{"compound": "CoRh3O6", "space_group": "#160", "method": "r²SCAN+U", "formation energy from the elements [eV per atom]": -1.1}
{"compound": "BeV2O6", "space_group": "#5", "method": "HSE", "formation energy from the elements [eV per atom]": -2.5}